Simulation summary

Q: What does r2SCAN+rVV10 give for ReAg₃Cl₇ [Cm, no. 8]?
A: The largest spin magnetic moment in an atom-centered sphere is 1.71 μ_B.

Q: What does r2SCAN give for Cu3Zn [Pm-3m]?
A: The CIE L* is 89, the redness (a*) is 1, the colour coordinate b* is 20 and the C* value in CIELAB color space is 20.

Task: estimate the r2SCAN result for AlNa₂K₃F₉ [P-3m1, no. 164].
Answer: CIE L* 11, redness (a*) -1, colour coordinate b* -5 and C* value in CIELAB color space 5

Task: estimate the r2SCAN result for AuPd₄V [Pmmm, no. 47].
Answer: elastic shear modulus 64.1 GPa, modulus of elasticity in tension 172 GPa, transverse contraction ratio 0.34, density 12.4 g/cm3, bulk modulus (K) 178 GPa and universal elastic anisotropy (AU) 0.86

Q: What does r2SCAN give for NiHfGe [Pnma, no. 62]?
A: The solar-weighted absorptance of an optically thick sample is 47 %, the daylight transmittance of a 10 nm film is 24 %, the width of the photon-energy range with hyperbolic dispersion is 0.00 eV and the mean imaginary dielectric constant ε₂ due to interband transitions at wavelengths of 800 to 2500 nm is 33.

Task: estimate the r2SCAN+rVV10 result for SbAs₂P [R3m, no. 160].
Answer: number of electrons in occupied 4p states per As atom 3.2, normalized first moment of the occupied As 4p projected density of states about EF -4.25 eV, number of electrons in occupied 3p states per P atom 3.5 and normalized first moment of the occupied P 3p projected density of states about EF -4.21 eV

Task: estimate the r2SCAN result for Al₉Rh₂La₃ [Immm, no. 71].
Answer: number of electrons in occupied 5d states per La atom 2.4, normalized first moment of the occupied La 5d projected density of states about EF -2.25 eV, number of electrons in occupied 4f states per La atom 0.2, normalized first moment of the occupied La 4f projected density of states about EF -1.54 eV, number of electrons in occupied 4d states per Rh atom 8.4 and normalized first moment of the occupied Rh 4d projected density of states about EF -2.59 eV

Q: What does r2SCAN give for YSi [Cmcm, no. 63]?
A: The unscreened Drude plasma energy is 3.24 eV, the minimum unscreened plasma energy over polarizations is 2.59 eV, the lowest plasmon energy is 14.98 eV, the solar-weighted absorptance of an optically thick sample is 52 %, the daylight transmittance of a 10 nm film is 31 % and the width of the photon-energy range with hyperbolic dispersion is 0.00 eV.

Task: estimate the r2SCAN+rVV10 result for Sn₄BiTe₂Se [P2/m, no. 10].
Answer: NN Sn–Se separation 3.03 Å, NN Bi–Sn separation 3.08 Å and NN Sn–Te separation 3.13 Å

Task: estimate the r2SCAN shifted to the HSE06 gap result for KCOF₃ [P2₁/c, no. 14].
Answer: long-wavelength limit of the optical refractive index n∞ 1.42, ε_inf 2.00, RI at 589 nm 1.42, long-wavelength birefringence 0.030, birefringence Δn at 589 nm 0.032 and Abbe number Vd 110

Q: What does r2SCAN+U give for TiCrCa₂O₆ [P2₁/c, no. 14]?
A: The effective DOS Nv (T = 300 K) is 4.5e+20 per cm³, the VB1–VB2 splitting in the spin channel of the VBM is 0.00 eV and the energy distance to the opposite-spin VBM is 0.81 eV.

Q: What does r2SCAN+rVV10 give for ZrS₂ [P6₃mc, no. 186]?
A: The electron DOS mass mde is 3.9 m₀, the 300 K effective density of conduction-band states NC is 2e+20 per cm³, the splitting between the lowest and second-lowest conduction bands is 0.00 eV, the valence-band hole effective mass is 0.89 m₀, the hole density-of-states effective mass is 3.1 m₀ and the effective DOS Nv (T = 300 K) is 1.4e+20 per cm³.